Calculations on a neutral Ga vacancy (site 2 of 2) in InGaSe2 (P3m1) (32-atom cell, from the pure elements) with rev-vdW-DF2 yield an E<sub>f</sub> of 2.22 eV.

With PET-OMat-S (machine-learned potential), we obtain for a neutral Cu self-interstitial (Cu<sub>i</sub>) in CsCuSe<sub>4</sub> (P2<sub>1</sub>2<sub>1</sub>2<sub>1</sub>) (48 atoms per supercell, pure elements as reference) an E<sub>f</sub> of 0.53 eV.

With LAK, we obtain for a neutral Sn-on-Bi antisite (Sn<sub>Bi</sub>) in Ba<sub>2</sub>SnBiO<sub>6</sub> (Fm-3m) (40 atoms per supercell, pure elements as reference) (remark: doubtful: it includes the strain energy of another functional's geometry) an E<sub>f</sub> of -2.83 eV.

With mBEEF, we obtain for a neutral vanadium vacancy (Vac<sub>V</sub>) in VB<sub>3</sub> (R-3m) (supercell size: 32 atoms, chemical potential limit: V-rich) (remark: doubtful: it includes the strain energy of another functional's geometry) an E<sub>f</sub> of 5.07 eV.

Calculations on a neutral Sr vacancy (V<sub>Sr</sub>) (5-fold site) in Sr<sub>5</sub>Al<sub>6</sub> (P-6m2) (supercell size: 33 atoms, chemical potential limit: Al-rich) with r2SCAN-L (remark: doubtful: it includes the strain energy of another functional's geometry) yield an E<sub>f</sub> of 1.62 eV.

With HSE06 hybrid DFT, we obtain for a neutral C vacancy (V<sub>C</sub>) (site 2 of 3) in Hf<sub>5</sub>TiC<sub>6</sub> (P-3m1) (36 atoms per supercell, pure elements as reference) (remark: doubtful: it includes the strain energy of another functional's geometry) an E<sub>f</sub> of 0.51 eV.

Calculations on a neutral Cl-on-Ge antisite (Cl<sub>Ge</sub>) in Y<sub>2</sub>GeCl<sub>2</sub> (R-3m) (35 atoms per supercell, pure elements as reference) with PET-OMat-S+D3(BJ) (machine-learned potential) yield an E<sub>f</sub> of -1.61 eV.

Calculations on a neutral Te self-interstitial (Te<sub>i</sub>) in Mo<sub>4</sub>S<sub>4</sub>Se<sub>3</sub>Te (Cm) (24 atoms per supercell, pure elements as reference) with HSE06+D3(BJ) (remark: doubtful: it includes the strain energy of another functional's geometry) yield an E<sub>f</sub> of 2.14 eV.

Calculations on a neutral H interstitial in Ba3As2P (P-62m) (36-atom cell, from the pure elements) with HSE06 hybrid DFT (remark: doubtful: it includes the strain energy of another functional's geometry) yield an E<sub>f</sub> of 0.78 eV.

With HSE06 hybrid DFT, we obtain for a neutral Se vacancy in FeSeS (P213) (24-atom cell, from the pure elements) (remark: doubtful: it includes the strain energy of another functional's geometry) an E<sub>f</sub> of 2.11 eV.

Calculations on a neutral W-on-Mo antisite (next to 2 Mo, 4 Ta and 2 W) in TaWMo2 (Imm2) (36-atom cell, from the pure elements) with GGA-PBEsol yield an E<sub>f</sub> of 0.09 eV.

Calculations on a neutral Nb-on-Rh antisite (Nb<sub>Rh</sub>) (site 4 of 4) in ScNb<sub>2</sub>Rh<sub>9</sub> (P4/mmm) (48 atoms per supercell, pure elements as reference) with PET-OMat-S (machine-learned potential) yield an E<sub>f</sub> of 0.58 eV.